Calculations on orthorhombic BaAg$_{5}$Ga$_{2}$ (space group Immm) with BEEF-vdW yield a DOS within ~0.2 eV of E$_{F}$ of 0.462 states/eV per atom.